DFT results

With r2SCAN+rVV10, we obtain for trigonal Hf<sub>4</sub>C<sub>3</sub>Cl<sub>2</sub> (P-3m1, No. 164) a formation energy of -1.5 eV/atom.

Calculations on hexagonal YCuSi (P6<sub>3</sub>/mmc, No. 194) with DFT (LDA) yield a formation energy of -0.7 eV/atom.

Calculations on orthorhombic Ti<sub>2</sub>NbAlB<sub>4</sub> (Pmm2, No. 25) with DFT (PBE) yield a formation energy of -0.8 eV/atom.

Calculations on rhombohedral La<sub>2</sub>SF<sub>4</sub> (R-3m, No. 166) with DFT (r2SCAN) yield a formation energy of -4.1 eV/atom.

Calculations on orthorhombic CoNiBe<sub>3</sub> (Cmcm, No. 63) with DFT (r2SCAN) yield a formation energy of -0.3 eV/atom.

Calculations on orthorhombic RhPS (Pmn2<sub>1</sub>, No. 31) with DFT (r2SCAN) yield a formation energy of -0.8 eV/atom.

With DFT (r2SCAN), we obtain for tetragonal RaHBr (P4/nmm, No. 129) a formation energy of -1.6 eV/atom.

Calculations on InGa3Se3S (P3m1) with vdW-DF-cx yield a formation energy of -0.5 eV/atom.

With DFT (r2SCAN), we obtain for MoZn3 (Pm-3m) a formation energy of -0.1 eV/atom.

Calculations on triclinic AsPS<sub>3</sub> (P1, No. 1) with r2SCAN+D4 yield a formation energy of -0.2 eV/atom.

With hybrid DFT (HSE06), we obtain for tetragonal K<sub>2</sub>BaSbH (P4/mmm, No. 123) a formation energy of -0.6 eV/atom.

Calculations on Y2SbTe5 (Amm2) with DFT (PBEsol) yield a formation energy of -0.9 eV/atom.

Calculations on monoclinic RbNbOBr<sub>4</sub> (C2, No. 5) with r2SCAN+rVV10 yield a formation energy of -1.7 eV/atom.

Calculations on tetragonal InTiTaO<sub>6</sub> (P4<sub>2</sub>nm, No. 102) with hybrid DFT (HSE06) yield a formation energy of -2.7 eV/atom.

With r2SCAN+rVV10, we obtain for Y2PI2 (P-3m1) a formation energy of -1.8 eV/atom.

With vdW-DF-cx, we obtain for trigonal ThBeAlC<sub>2</sub> (P3m1, No. 156) a formation energy of -0.3 eV/atom.